Crystal  System  Functional  Remark  Result
Si-H bond of Si(OSiH3)3-H, a model cluster for native silicon oxide, oxidized by aqueous H2SO5  3 extra explicit H2O, preassociated etchant at 1 mol/L, multistep oxidation  PBE0-D3(BJ)/SMD//B3LYP-D4  this method missed its lab check  maximum Gibbs energy rise from the reactants or any minimum to a later transition state at 25 °C 108.2 kJ/mol; log10 of the Eyring rate constant per bond (s⁻¹) at 25 °C and 1 M preassociated etchant -6.2
oxidation of the Si-C linkage of SiF3-CH2SiH3 (a SiC or SiCO cluster model) by H2O2 and F⁻ anion in aqueous solution  3 extra explicit H2O, preassociated etchant at 1 mol/L, multistep oxidation  ωB97M-V/SMD//B3LYP-D4  this method missed its lab check; probably too high, as this functional overestimates saddles with a long O-O bond  maximum Gibbs energy rise from the reactants or any minimum to a later transition state at 25 °C 114.4 kJ/mol; log10 of the Eyring rate constant per bond (s⁻¹) at 25 °C and 1 M preassociated etchant -7.3
aqueous cleavage of the In-O bond of In(OH)2(H2O)-OZn(OH)(H2O)2 (a cluster model of an oxide of In, Ga, Zn or Sn, such as IGZO or ITO) by acid hydrolysis with H3O⁺  hydrolytic pathway, 1 M etchant, 3 added explicit waters  ωB97M-V/SMD//B3LYP-D4  this method missed its lab check; the metal has fewer neighbors than in many solids, so may react far more easily than its film; the metal may hold too few waters; ωB97M-V's barriers on metals are below measured ones; forms with a further bridge, which can be much lower, were left out  maximum Gibbs energy rise from the reactants or any minimum to a later transition state at 25 °C 38.8 kJ/mol; per-bond log10 TST rate (rate in s⁻¹) for 1 M etchant at T = 25 °C 6.0
acetic acid-assisted hydrolysis of the Si-N bond of Si(NHSiH3)2(OH)-NHSiH3 (a cluster model of silicon nitride) in aqueous solution  3 added explicit waters, c(etchant) = 1 mol/L, associative path instead of the lowest path located  LC-ωPBE-D3(BJ)/SMD//B3LYP-D4  this method missed its lab check; ωB97M-V's Si-N barriers are far below those from measured etch rates  maximum Gibbs energy rise from the reactants or any minimum to a later transition state at 25 °C 63.2 kJ/mol
Hf(OH)3–OHf(OH)3 + H3O⁺(aq) (Hf–O acid hydrolysis, HfO2 cluster model)  hydrolytic pathway, 1 M etchant, 2 added explicit waters  r2SCAN-D4/SMD//B3LYP-D4  this method missed its lab check; the metal has fewer neighbors than in many solids, so may react far more easily than its film; the metal may hold too few waters; ωB97M-V's barriers on metals are below measured ones; forms with a further bridge, which can be much lower, were left out  maximum Gibbs energy rise from the reactants or any minimum to a later transition state at 25 °C 52.9 kJ/mol; per-bond log10 TST rate (rate in s⁻¹) for 1 M etchant at T = 25 °C 3.5
the aqueous cleavage of the Si-N bond of Si(OH)3-N(CH3)SiH3 (a cluster model of SiCN) by water  3 further explicit waters, in pure water, associative path  PBE0-D3(BJ)/SMD//B3LYP-D4  this method missed its lab check; ωB97M-V's Si-N barriers are far below those from measured etch rates  maximum Gibbs energy rise from the reactants or any minimum to a later transition state at 25 °C 79.4 kJ/mol; log10 of the per-bond transition state theory rate in s⁻¹ at 25 °C in pure H2O -1.1
the aqueous oxidation of the Si-Ge bond of Si(GeH3)(OH)2-GeH3 (a cluster model of SiGe) by H2O2  1 further explicit water, etchant at 1 mol/L, multistep oxidation  r2SCAN-D4/SMD//B3LYP-D4  this method missed its lab check; ωB97M-V's barriers for Ge and SiGe are far above those from measured etch rates  maximum Gibbs energy rise from the reactants or any minimum to a later transition state at 25 °C 83.2 kJ/mol; per-bond log10 TST rate (rate in s⁻¹) for 1 M etchant at T = 25 °C -1.8
breaking of the Ge-O bond in a cluster model of SiGe, Ge(SiH3)3-OH, on reaction with F⁻ in the aqueous phase  3 added explicit waters, c(etchant) = 1 mol/L, associative path instead of the lowest path located  r2SCAN-D4/SMD//B3LYP-D4  this method missed its lab check; rough, as a constrained structure stands in for a saddle  maximum Gibbs energy rise from the reactants or any minimum to a later transition state at 25 °C 74.7 kJ/mol
hydrolysis of the Si–N bond in the silicon nitride cluster model SiF3-NHSiH3 by water in aqueous solution  no extra explicit H2O, [etchant] = 1 M, associative mechanism  LC-ωPBE-D3(BJ)/SMD//B3LYP-D4  this method missed its lab check; ωB97M-V's Si-N barriers are far below those from measured etch rates  maximum Gibbs energy rise from the reactants or any minimum to a later transition state at 25 °C 101.5 kJ/mol; log10 of the per-bond transition state theory rate in s⁻¹ at 25 °C in pure H2O -5.0
the aqueous cleavage of the Si-Br bond of SiH3-Br by water (helped by HF)  3 further explicit waters, etchant at 1 mol/L, associative path  ωB97M-V/C-PCM//B3LYP-D4  this method missed its lab check; another of the molecules may react from a side branch more easily; another path, with a much lower barrier, may be taken instead; rough, as its top isn't a saddle  maximum Gibbs energy rise from the reactants or any minimum to a later transition state at 25 °C 33.1 kJ/mol; per-bond log10 TST rate (rate in s⁻¹) for 1 M etchant at T = 25 °C 7.0
aqueous-phase reaction of HF2⁻ with Ge(OH)F2-GeH3 (Ge cluster model) that breaks the Ge-Ge bond  3 added explicit waters, c(etchant) = 1 mol/L, associative path instead of the lowest path located  LC-ωPBE-D3(BJ)/SMD//B3LYP-D4  this method missed its lab check; rough, as a constrained structure stands in for a saddle; ωB97M-V's barriers for Ge and SiGe are far above those from measured etch rates  maximum Gibbs energy rise from the reactants or any minimum to a later transition state at 25 °C 158.0 kJ/mol
cleavage of the Si–Si bond in the Si cluster model Si(SiH3)(OH)2-SiH3 by HF in water  etchant at 1 mol/L, no additional explicit waters, direct adduct-free path  ωB97M-V/SMD//B3LYP-D4  this method missed its lab check  maximum Gibbs energy rise from the reactants or any minimum to a later transition state at 25 °C 152.6 kJ/mol; per-bond log10 TST rate (rate in s⁻¹) for 1 M etchant at T = 25 °C -13.9; log10 of the bimolecular Eyring rate constant per bond (L mol⁻¹ s⁻¹, 25 °C, dilute limit) -13.9
aqueous cleavage of the Ge-H bond of Ge(GeH3)3-H (a cluster model of germanium) by acid hydrolysis with H3O⁺  direct mechanism with no adduct intermediate, 3 additional explicit waters, etchant concentration 1 mol/L  ωB97M-V/SMD//B3LYP-D4  this method missed its lab check; ωB97M-V's barriers for Ge and SiGe are far above those from measured etch rates  maximum Gibbs energy rise from the reactants or any minimum to a later transition state at 25 °C 143.2 kJ/mol; per-bond log10 TST rate (rate in s⁻¹) for 1 M etchant at T = 25 °C -12.3; log10 of the bimolecular Eyring rate constant per bond (L mol⁻¹ s⁻¹, 25 °C, dilute limit) -12.3
the aqueous cleavage of the Si-O bond of Si(NH2)(OH)2-OSiH3 (a cluster model of silicon oxynitride) by H2F3⁻  3 further explicit waters, etchant at 1 mol/L, associative path  ωB97M-V/SMD//B3LYP-D4  this method missed its lab check; probably overstates the barrier, as another protonated group would leave first  maximum Gibbs energy rise from the reactants or any minimum to a later transition state at 25 °C 39.9 kJ/mol; per-bond log10 TST rate (rate in s⁻¹) for 1 M etchant at T = 25 °C 5.8
the aqueous cleavage of the Si-O bond of Si(CH2Cl)(CH3)2-OSiH3 (a cluster model of a silylated oxide or low-k film) by acid hydrolysis with H3O⁺  3 further explicit waters, etchant at 1 mol/L, direct path with no adduct  LC-ωPBE-D3(BJ)/SMD//B3LYP-D4  this method missed its lab check; probably too high, as the hydronium must stay beside the bond  maximum Gibbs energy rise from the reactants or any minimum to a later transition state at 25 °C 99.0 kJ/mol; per-bond log10 TST rate (rate in s⁻¹) for 1 M etchant at T = 25 °C -4.5
cleavage of the Zn–O bond of the Zn(OH)(H2O)2–OGa(OH)2(H2O) cluster by H3PO4 in aqueous solution (model of In, Ga, Zn or Sn oxide, e.g. IGZO or ITO)  3 added explicit waters, c(etchant) = 1 mol/L, via initial addition of the new group to the metal  r2SCAN-D4/SMD//B3LYP-D4  this method missed its lab check; the metal has fewer neighbors than in many solids, so may react far more easily than its film; the metal may hold too few waters; ωB97M-V's barriers on metals are below measured ones; forms with a further bridge, which can be much lower, were left out  maximum Gibbs energy rise from the reactants or any minimum to a later transition state at 25 °C 27.1 kJ/mol; per-bond log10 TST rate (rate in s⁻¹) for 1 M etchant at T = 25 °C 8.0
Ge–O bond cleavage by F⁻ in the germanium silicate cluster model GeF3-OSi(OH)3 in aqueous solution  plus 3 explicit H2O, etchant conc. 1 M, proceeding associatively  ωB97M-V/C-PCM//B3LYP-D4  this method missed its lab check  maximum Gibbs energy rise from the reactants or any minimum to a later transition state at 25 °C 36.4 kJ/mol; per-bond log10 TST rate (rate in s⁻¹) for 1 M etchant at T = 25 °C 6.4
HO2⁻-induced Si–O scission in Si(OSiH3)(OH)F-OSiH3 (a cluster mimicking SiO2) in aqueous medium via a pathway that preserves the reagent's O–O bond  plus 3 explicit H2O, etchant conc. 1 M, proceeding associatively  PBE0-D3(BJ)/SMD//B3LYP-D4  this method missed its lab check  maximum Gibbs energy rise from the reactants or any minimum to a later transition state at 25 °C 66.8 kJ/mol; per-bond log10 TST rate (rate in s⁻¹) for 1 M etchant at T = 25 °C 1.1
aqueous-phase silicon–germanium bond oxidation of Si(GeH3)2(OH)-GeH3 (a model cluster for SiGe) with H2O2 as the oxidant and F⁻ present  cluster + 3 explicit waters, 1 mol dm⁻³ etchant as a preassociated complex, competing non-lowest path, multistep oxidation  PBE0-D3(BJ)/SMD//B3LYP-D4  this method missed its lab check; rough, as a constrained structure stands in for a saddle; ωB97M-V's barriers for Ge and SiGe are far above those from measured etch rates  maximum Gibbs energy rise from the reactants or any minimum to a later transition state at 25 °C 82.3 kJ/mol
Si–N bond-breaking reaction between H3PO4 and SiF2-NH in the Si3N4 model ring SiF2NH(SiH2NH)3 under aqueous conditions  3 added explicit waters, c(etchant) = 1 mol/L, associative path instead of the lowest path located  r2SCAN-D4/SMD//B3LYP-D4  this method missed its lab check; ωB97M-V's Si-N barriers are far below those from measured etch rates  maximum Gibbs energy rise from the reactants or any minimum to a later transition state at 25 °C 41.6 kJ/mol
H3O⁺-assisted cleavage of the Si–N bond by HF in water for the SiF3-NHCH3 cluster model of SiCN  microsolvated by 3 additional H2O, c(preassociated etchant) = 1 mol/L, competing associative path, not the lowest path found  PBE0-D3(BJ)/SMD//B3LYP-D4  this method missed its lab check; ωB97M-V's Si-N barriers are far below those from measured etch rates  maximum Gibbs energy rise from the reactants or any minimum to a later transition state at 25 °C 75.1 kJ/mol
aqueous wet-etch step in which HF breaks the Si-Cl bond of Si(SiH3)3-Cl (a cluster model for silicon previously etched with a halogen)  plus 3 explicit H2O, etchant conc. 1 M, proceeding associatively  PBE0-D3(BJ)/SMD//B3LYP-D4  this method missed its lab check; a lower path may exist  maximum Gibbs energy rise from the reactants or any minimum to a later transition state at 25 °C 32.6 kJ/mol; per-bond log10 TST rate (rate in s⁻¹) for 1 M etchant at T = 25 °C 7.1
Ti–N bond breaking by HF(aq) aided by H3O⁺(aq) at an oxidized titanium nitride surface (cluster model: TiF3-NHTi(OH)3)  1 M preassembled etchant plus 3 more explicit water molecules, initial binding of the incoming ligand at the metal, not the lowest channel identified  r2SCAN-D4/SMD//B3LYP-D4  this method missed its lab check; the metal has fewer neighbors than in many solids, so may react far more easily than its film; the metal may hold too few waters; ωB97M-V's barriers on metals are below measured ones; forms with a further bridge, which can be much lower, were left out  maximum Gibbs energy rise from the reactants or any minimum to a later transition state at 25 °C 32.5 kJ/mol
aqueous reaction Si(NHSiH3)(NH2)2-NH2 + H3PO4 + H3O⁺ (Si–N cleavage, silicon nitride cluster model)  microsolvated by 3 additional H2O, c(preassociated etchant) = 1 mol/L, competing associative path, not the lowest path found  r2SCAN-D4/SMD//B3LYP-D4  this method missed its lab check; ωB97M-V's Si-N barriers are far below those from measured etch rates  maximum Gibbs energy rise from the reactants or any minimum to a later transition state at 25 °C 40.2 kJ/mol
Al-N bond breaking by HCl(aq) in AlN modeled as an Al(NH2)2(NH3)-NHAl(NH2)2(NH3) cluster  with 3 extra waters treated explicitly, 1 mol L⁻¹ preassembled etchant, direct pathway involving no adduct  LC-ωPBE-D3(BJ)/SMD//B3LYP-D4  this method missed its lab check; the metal has fewer neighbors than in many solids, so may react far more easily than its film; the metal may hold too few waters; ωB97M-V's barriers on metals are below measured ones; forms with a further bridge, which can be much lower, were left out  maximum Gibbs energy rise from the reactants or any minimum to a later transition state at 25 °C 105.6 kJ/mol; log10 of the Eyring rate constant per bond (s⁻¹) at 25 °C and 1 M preassociated etchant -5.7
ring opening of SiH2(SiH2)5 at the SiH2-SiH2 Si-Si bond by aqueous F⁻, a cluster model of amorphous silicon  3 added explicit waters, c(etchant) = 1 mol/L, associative path instead of the lowest path located  PBE0-D3(BJ)/SMD//B3LYP-D4  this method missed its lab check; rough, as a constrained structure stands in for a saddle  maximum Gibbs energy rise from the reactants or any minimum to a later transition state at 25 °C 102.8 kJ/mol
aqueous-phase hydrolysis of the Ge-O linkage by water in the Ge(OH)-OGeOH cluster representing GeO  +3 explicit H2O, pure H2O, associative  r2SCAN-D4/SMD//B3LYP-D4  this method missed its lab check  maximum Gibbs energy rise from the reactants or any minimum to a later transition state at 25 °C 25.7 kJ/mol; log10 of the per-bond transition state theory rate in s⁻¹ at 25 °C in pure H2O 8.3
wet-chemical Si-H bond oxidation by aqueous H2O2 in a Si(GeH3)(SiH3)2-H cluster representing SiGe  multistep oxidation in 1 M etchant with 3 extra explicit solvent waters  ωB97M-V/C-PCM//B3LYP-D4  this method missed its lab check  maximum Gibbs energy rise from the reactants or any minimum to a later transition state at 25 °C 145.4 kJ/mol; per-bond log10 TST rate (rate in s⁻¹) for 1 M etchant at T = 25 °C -12.7
the aqueous cleavage of the Si-C bond of Si(OSiH3)(OH)2-CH3 (a cluster model of a low-k organosilicate) by water (helped by NH3)  3 further explicit waters, etchant at 1 mol/L, associative path  ωB97M-V/C-PCM//B3LYP-D4  this method missed its lab check  maximum Gibbs energy rise from the reactants or any minimum to a later transition state at 25 °C 156.5 kJ/mol; per-bond log10 TST rate (rate in s⁻¹) for 1 M etchant at T = 25 °C -14.6
the aqueous oxidation of the Si-H bond of SiH(GeH3)2-H (a cluster model of SiGe) by H2O2 with HCl  3 further explicit waters, etchant at 1 mol/L, its parts already together, one-step oxidation  ωB97M-V/C-PCM//B3LYP-D4  this method missed its lab check; probably too high, as this functional overestimates saddles with a long O-O bond  maximum Gibbs energy rise from the reactants or any minimum to a later transition state at 25 °C 143.1 kJ/mol; log10 of the Eyring rate constant per bond (s⁻¹) at 25 °C and 1 M preassociated etchant -12.3
the aqueous cleavage of the Ge-O bond of GeH2(GeH3)-OH (a cluster model of germanium) by acid hydrolysis with H3O⁺  3 further explicit waters, etchant at 1 mol/L, associative path  LC-ωPBE-D3(BJ)/SMD//B3LYP-D4  this method missed its lab check; rough, as its top isn't a saddle  maximum Gibbs energy rise from the reactants or any minimum to a later transition state at 25 °C 29.6 kJ/mol; per-bond log10 TST rate (rate in s⁻¹) for 1 M etchant at T = 25 °C 7.6
aqueous reaction of HF2⁻ and NH4⁺ with Si(NHSiH3)2(NH2)-NH2 (a model cluster for Si3N4) that breaks the Si–N bond  microsolvated by 3 additional H2O, c(preassociated etchant) = 1 mol/L, associative path  ωB97M-V/C-PCM//B3LYP-D4  this method missed its lab check; ωB97M-V's Si-N barriers are far below those from measured etch rates  Gibbs free energy barrier at 25 °C (largest rise from the reactants or any preceding minimum, including off-path minima) 41.5 kJ/mol; log10 of the Eyring rate constant per bond (s⁻¹) at 25 °C and 1 M preassociated etchant 5.5